DFT results

wurtzite mercury(II) sulfide (P63mc); r²SCAN; K0 58 GPa; vs experimental value: HgS (α (cinnabar), P3121): bulk modulus 19.4 GPa (298 K)
Sn2Co2Ca (I4/mmm); r²SCAN; mean density of states in a window of roughly ±0.2 eV centred on EF 0.477 states/eV per atom; Voigt–Reuss–Hill shear modulus 40.45 GPa; VRH-averaged elastic modulus E 104.9 GPa; single-crystal elastic constant C11 139.3 GPa; single-crystal elastic constant C12 56.06 GPa; single-crystal elastic constant C13 61.67 GPa
Heusler AlRu2Ti; HSE; formation energy -0.98 eV/atom
AgCu2GaTe4 (I-42m), +2% biaxial strain in the (001) plane; rMS-RPBEl; calculated energy gap 0.00 eV
Zr2AuAg3K4S8 (C2); GGA-PBEsol; atomic volume 25.3 Å3/atom
Cr2VTa5 (I4/mmm), +4.5% biaxial strain in the (110) plane; HSE; atomic volume 16.7 Å3/atom
NbZr2ScC4 (P2/m); r²SCAN; mean density of states in a window of roughly ±0.4 eV centred on EF 0.157 states/eV per atom
Cu2ZnGaTe4 (I-4), -0.5% uniaxial strain along [100]; r²SCAN; mean lateral strain ε_lat 0.160 %
CdAlBSnO6 (R3); GGA-PBEsol; calculated energy gap 2.10 eV
Ni2LaMgSb2 (P-3m1), on the lattice of MgLaNi2As2; r²SCAN; ⟨dNN⟩ 2.577 Å; average distance from the Sb site to its 10 nearest neighbors 2.776 Å
Cs2NaYbF6 (Fm-3m); DSH (remark: 4f levels left out); calculated energy gap 12.70 eV
Nb7Cu (I4/mmm); GGA-PBEsol; mean density of states in a window of roughly ±0.2 eV centred on EF 1.028 states/eV per atom
Ti2FePd9 (P4/mmm), +4.5% shear strain between [001] and [100]; PBEsol+DMFT; largest local d moment surviving at long times in the paramagnet 3.044 μ_B; largest instantaneous d-shell magnetic moment 3.143 μ_B
MnScC2 (P4/nmm); GGA-PBEsol; atomic volume 10.1 Å3/atom
MoTa4Ti (F-43m); TPSS; mean density of states in a window of roughly ±0.2 eV centred on EF 1.308 states/eV per atom
MoV3C4 (P4/mmm), on the lattice of V3CrC4; GFN1-xTB (tight binding); K0 324 GPa
Ga8As3Sb5 (P3m1), +2.25% shear strain between [11-20] and [1-100]; r²SCAN; ⟨dNN⟩ 2.544 Å; shortest Sb–neighbor distance in the first coordination shell 2.601 Å; longest Sb bond length in the first coordination shell 2.673 Å
TlSe-type InGaSe2 (I4/mcm), started as P4/ncc; GGA-PBEsol; calculated energy gap 0.00 eV
Mo6Ti7 (R-3m), +1.5% biaxial strain in the (0001) plane; MACE-MPA-0 (machine-learned potential); atomic volume 17.1 Å3/atom
Pt5Rh (P4/mmm), +4.5% biaxial strain in the (001) plane; r²SCAN; a 2.893 Å; lattice parameter c 11.06 Å; D_calc 19.35 g/cm3; ⟨dNN⟩ 2.744 Å; shortest Pt–neighbor distance in the first coordination shell 2.717 Å; longest Pt bond length in the first coordination shell 2.893 Å
chromium titanium aluminium carbide (TiCr2AlC2) (P63/mmc); HSE; mean density of states in a window of roughly ±0.4 eV centred on EF 0.260 states/eV per atom; spin polarization around the Fermi energy 17.99 %; highest spin moment of any atom 2.142 μ_B
AgCu2Hf3S8 (R-3m); r²SCAN+SOC; atomic volume 20.1 Å3/atom
HgSrS2O8 (R-3); GGA-PBEsol; K0 61 GPa
Li2SnP2 (P-3m1); GGA-PBEsol; formation energy -0.32 eV/atom